When a nanosheet of ZrTi3Te4P2 is calculated with PW91, the work function is 4.93 eV. When a nanosheet of molybdenum rhenium sulfide MoReS4 (+1.6% biaxial strain in its plane) is calculated with LDA, the work function is 4.70 eV.